{"compound": "Ni2PtGeO6", "space_group": "R3", "system": "temperature: 300", "method": "Boltzmann equation in r2SCAN+U", "remark": "without scattering by spins", "isotropically averaged lattice contribution to the thermal conductivity at room temperature (DFT+U, r2SCAN functional) [W/(m K)]": 20.4, "lowest directional κL at room temperature (r2SCAN+U, phonon BTE) [W/(m K)]": 20.19, "lattice thermal conductivity anisotropy κ_max/κ_min at room temperature (r2SCAN+U, BTE)": 1.02}
{"compound": "MgNiO2", "space_group": "I4_1/amd", "system": "temperature: 300", "method": "Boltzmann equation in r2SCAN+U", "remark": "without scattering by spins", "isotropically averaged lattice contribution to the thermal conductivity at room temperature (DFT+U, r2SCAN functional) [W/(m K)]": 37.7, "lowest directional κL at room temperature (r2SCAN+U, phonon BTE) [W/(m K)]": 35.42, "lattice thermal conductivity anisotropy κ_max/κ_min at room temperature (r2SCAN+U, BTE)": 1.10}
{"compound": "NiCr2O7 (nickel dichromate)", "space_group": "P6_3/m", "system": "temperature: 300", "method": "Boltzmann equation in r2SCAN+U", "remark": "without scattering by spins", "isotropically averaged lattice contribution to the thermal conductivity at room temperature (DFT+U, r2SCAN functional) [W/(m K)]": 2.79, "lowest directional κL at room temperature (r2SCAN+U, phonon BTE) [W/(m K)]": 2.79, "lattice thermal conductivity anisotropy κ_max/κ_min at room temperature (r2SCAN+U, BTE)": 1.00}
{"compound": "LiCr(CO3)2", "space_group": "R-3", "system": "temperature: 300", "method": "Boltzmann equation in r2SCAN+U", "remark": "without scattering by spins", "isotropically averaged lattice contribution to the thermal conductivity at room temperature (DFT+U, r2SCAN functional) [W/(m K)]": 10.5, "lowest directional κL at room temperature (r2SCAN+U, phonon BTE) [W/(m K)]": 4.30, "lattice thermal conductivity anisotropy κ_max/κ_min at room temperature (r2SCAN+U, BTE)": 3.16}
{"compound": "CuHg3O4", "space_group": "C2/c", "system": "temperature: 300", "method": "Boltzmann equation in r2SCAN+U", "remark": "without scattering by spins", "isotropically averaged lattice contribution to the thermal conductivity at room temperature (DFT+U, r2SCAN functional) [W/(m K)]": 2.17, "lowest directional κL at room temperature (r2SCAN+U, phonon BTE) [W/(m K)]": 2.03, "lattice thermal conductivity anisotropy κ_max/κ_min at room temperature (r2SCAN+U, BTE)": 1.22}
{"compound": "LiFeInWO6", "space_group": "P1", "system": "temperature: 300", "method": "Boltzmann equation in r2SCAN+U", "remark": "without scattering by spins", "isotropically averaged lattice contribution to the thermal conductivity at room temperature (DFT+U, r2SCAN functional) [W/(m K)]": 4.60, "lowest directional κL at room temperature (r2SCAN+U, phonon BTE) [W/(m K)]": 4.27, "lattice thermal conductivity anisotropy κ_max/κ_min at room temperature (r2SCAN+U, BTE)": 1.19}
{"compound": "CuRhO2", "space_group": "P6_3/mmc", "system": "temperature: 300", "method": "Boltzmann equation in r2SCAN+U", "isotropically averaged lattice contribution to the thermal conductivity at room temperature (DFT+U, r2SCAN functional) [W/(m K)]": 81.3, "lowest directional κL at room temperature (r2SCAN+U, phonon BTE) [W/(m K)]": 80.67, "lattice thermal conductivity anisotropy κ_max/κ_min at room temperature (r2SCAN+U, BTE)": 1.01, "mean phonon Γ/ω at room temperature (r2SCAN+U BTE) [%]": 0.52, "coherence fraction κC/κL at room temperature (r2SCAN+U, BTE) [%]": 0.14}
{"compound": "La5Co3NbO13", "space_group": "P21", "system": "temperature: 300", "method": "Boltzmann equation in r2SCAN+U", "remark": "without scattering by spins", "isotropically averaged lattice contribution to the thermal conductivity at room temperature (DFT+U, r2SCAN functional) [W/(m K)]": 2.19, "lowest directional κL at room temperature (r2SCAN+U, phonon BTE) [W/(m K)]": 1.96, "lattice thermal conductivity anisotropy κ_max/κ_min at room temperature (r2SCAN+U, BTE)": 1.26}
{"compound": "Ge2VO6", "space_group": "P4_2/mnm", "system": "temperature: 300", "method": "Boltzmann equation in r2SCAN+U", "remark": "without scattering by spins", "isotropically averaged lattice contribution to the thermal conductivity at room temperature (DFT+U, r2SCAN functional) [W/(m K)]": 27.1, "lowest directional κL at room temperature (r2SCAN+U, phonon BTE) [W/(m K)]": 23.83, "lattice thermal conductivity anisotropy κ_max/κ_min at room temperature (r2SCAN+U, BTE)": 1.41}
{"compound": "La7Mo7O30", "space_group": "R-3", "system": "temperature: 300", "method": "Boltzmann equation in r2SCAN+U", "remark": "without scattering by spins", "isotropically averaged lattice contribution to the thermal conductivity at room temperature (DFT+U, r2SCAN functional) [W/(m K)]": 2.20, "lowest directional κL at room temperature (r2SCAN+U, phonon BTE) [W/(m K)]": 2.04, "lattice thermal conductivity anisotropy κ_max/κ_min at room temperature (r2SCAN+U, BTE)": 1.25}
{"compound": "AgCu4Ta3O12", "space_group": "P-1", "system": "temperature: 300", "method": "Boltzmann equation in r2SCAN+U", "remark": "without scattering by spins", "isotropically averaged lattice contribution to the thermal conductivity at room temperature (DFT+U, r2SCAN functional) [W/(m K)]": 3.28, "lowest directional κL at room temperature (r2SCAN+U, phonon BTE) [W/(m K)]": 3.05, "lattice thermal conductivity anisotropy κ_max/κ_min at room temperature (r2SCAN+U, BTE)": 1.18}
{"compound": "Lu2BiGa3Mo2O12", "space_group": "I4_1/acd", "system": "temperature: 300", "method": "Boltzmann equation in r2SCAN+U", "remark": "without scattering by spins", "isotropically averaged lattice contribution to the thermal conductivity at room temperature (DFT+U, r2SCAN functional) [W/(m K)]": 3.35, "lowest directional κL at room temperature (r2SCAN+U, phonon BTE) [W/(m K)]": 3.27, "lattice thermal conductivity anisotropy κ_max/κ_min at room temperature (r2SCAN+U, BTE)": 1.08}
{"compound": "CsCuO", "space_group": "I4/mmm", "system": "temperature: 300", "method": "Boltzmann equation in r2SCAN+U", "isotropically averaged lattice contribution to the thermal conductivity at room temperature (DFT+U, r2SCAN functional) [W/(m K)]": 1.23, "lowest directional κL at room temperature (r2SCAN+U, phonon BTE) [W/(m K)]": 1.18, "lattice thermal conductivity anisotropy κ_max/κ_min at room temperature (r2SCAN+U, BTE)": 1.12, "mean phonon Γ/ω at room temperature (r2SCAN+U BTE) [%]": 4.30, "coherence fraction κC/κL at room temperature (r2SCAN+U, BTE) [%]": 12.00}
{"compound": "spinel magnesium cobaltite", "system": "temperature: 300", "method": "Boltzmann equation in r2SCAN+U", "isotropically averaged lattice contribution to the thermal conductivity at room temperature (DFT+U, r2SCAN functional) [W/(m K)]": 68.6, "lowest directional κL at room temperature (r2SCAN+U, phonon BTE) [W/(m K)]": 68.57, "lattice thermal conductivity anisotropy κ_max/κ_min at room temperature (r2SCAN+U, BTE)": 1.00, "mean phonon Γ/ω at room temperature (r2SCAN+U BTE) [%]": 0.40, "coherence fraction κC/κL at room temperature (r2SCAN+U, BTE) [%]": 2.00}
{"compound": "TiTaVO6", "space_group": "I4_1md", "method": "Boltzmann equation in r2SCAN+U", "remark": "without scattering by spins", "isotropically averaged lattice contribution to the thermal conductivity at room temperature (DFT+U, r2SCAN functional) [W/(m K)]": 3.55}
{"compound": "AgFeGe2O6", "space_group": "C2/c", "system": "temperature: 300", "method": "Boltzmann equation in r2SCAN+U", "remark": "without scattering by spins", "isotropically averaged lattice contribution to the thermal conductivity at room temperature (DFT+U, r2SCAN functional) [W/(m K)]": 2.15, "lowest directional κL at room temperature (r2SCAN+U, phonon BTE) [W/(m K)]": 1.98, "lattice thermal conductivity anisotropy κ_max/κ_min at room temperature (r2SCAN+U, BTE)": 1.24}
{"compound": "CrGeAsO6", "space_group": "P42nm", "system": "temperature: 300", "method": "Boltzmann equation in r2SCAN+U", "remark": "without scattering by spins", "isotropically averaged lattice contribution to the thermal conductivity at room temperature (DFT+U, r2SCAN functional) [W/(m K)]": 35.9, "lowest directional κL at room temperature (r2SCAN+U, phonon BTE) [W/(m K)]": 32.84, "lattice thermal conductivity anisotropy κ_max/κ_min at room temperature (r2SCAN+U, BTE)": 1.28}
{"compound": "Cu2TiTa3O11", "space_group": "Cc", "system": "temperature: 300", "method": "Boltzmann equation in r2SCAN+U", "remark": "without scattering by spins", "isotropically averaged lattice contribution to the thermal conductivity at room temperature (DFT+U, r2SCAN functional) [W/(m K)]": 2.19, "lowest directional κL at room temperature (r2SCAN+U, phonon BTE) [W/(m K)]": 1.87, "lattice thermal conductivity anisotropy κ_max/κ_min at room temperature (r2SCAN+U, BTE)": 1.26}
{"compound": "Cu2Ta3NbO11", "space_group": "Cc", "system": "temperature: 300", "method": "Boltzmann equation in r2SCAN+U", "isotropically averaged lattice contribution to the thermal conductivity at room temperature (DFT+U, r2SCAN functional) [W/(m K)]": 1.58, "lowest directional κL at room temperature (r2SCAN+U, phonon BTE) [W/(m K)]": 1.34, "lattice thermal conductivity anisotropy κ_max/κ_min at room temperature (r2SCAN+U, BTE)": 1.52, "mean relative phonon linewidth at room temperature (r2SCAN+U) [%]": 5.2, "coherence fraction κC/κL at room temperature (r2SCAN+U, BTE) [%]": 46.67}
{"compound": "Sm2VO5", "space_group": "Pnma", "system": "temperature: 300", "method": "Boltzmann equation in r2SCAN+U", "remark": "without scattering by spins", "isotropically averaged lattice contribution to the thermal conductivity at room temperature (DFT+U, r2SCAN functional) [W/(m K)]": 6.99, "lowest directional κL at room temperature (r2SCAN+U, phonon BTE) [W/(m K)]": 5.14, "lattice thermal conductivity anisotropy κ_max/κ_min at room temperature (r2SCAN+U, BTE)": 1.95}
{"compound": "CuZnVO4", "space_group": "R3", "system": "temperature: 300", "method": "Boltzmann equation in r2SCAN+U", "isotropically averaged lattice contribution to the thermal conductivity at room temperature (DFT+U, r2SCAN functional) [W/(m K)]": 0.77, "lowest directional κL at room temperature (r2SCAN+U, phonon BTE) [W/(m K)]": 0.67, "lattice thermal conductivity anisotropy κ_max/κ_min at room temperature (r2SCAN+U, BTE)": 1.47, "mean phonon Γ/ω at room temperature (r2SCAN+U BTE) [%]": 7.11, "coherence fraction κC/κL at room temperature (r2SCAN+U, BTE) [%]": 57.33}
{"compound": "Mg3Ni2Mn3O8", "space_group": "R-3m", "system": "temperature: 300", "method": "Boltzmann equation in r2SCAN+U", "remark": "without scattering by spins", "isotropically averaged lattice contribution to the thermal conductivity at room temperature (DFT+U, r2SCAN functional) [W/(m K)]": 11.86, "lowest directional κL at room temperature (r2SCAN+U, phonon BTE) [W/(m K)]": 11.66, "lattice thermal conductivity anisotropy κ_max/κ_min at room temperature (r2SCAN+U, BTE)": 1.03}
{"compound": "Cu2NiSiO4", "space_group": "P2/m", "system": "temperature: 300", "method": "Boltzmann equation in r2SCAN+U", "remark": "without scattering by spins", "isotropically averaged lattice contribution to the thermal conductivity at room temperature (DFT+U, r2SCAN functional) [W/(m K)]": 25.5, "lowest directional κL at room temperature (r2SCAN+U, phonon BTE) [W/(m K)]": 18.18, "lattice thermal conductivity anisotropy κ_max/κ_min at room temperature (r2SCAN+U, BTE)": 1.95}
{"compound": "MgGeWO6", "space_group": "P4_2nm", "system": "temperature: 300", "method": "Boltzmann equation in r2SCAN+U", "isotropically averaged lattice contribution to the thermal conductivity at room temperature (DFT+U, r2SCAN functional) [W/(m K)]": 11.3, "lowest directional κL at room temperature (r2SCAN+U, phonon BTE) [W/(m K)]": 9.49, "lattice thermal conductivity anisotropy κ_max/κ_min at room temperature (r2SCAN+U, BTE)": 1.29, "mean phonon Γ/ω at room temperature (r2SCAN+U BTE) [%]": 1.57, "coherence fraction κC/κL at room temperature (r2SCAN+U, BTE) [%]": 4.75}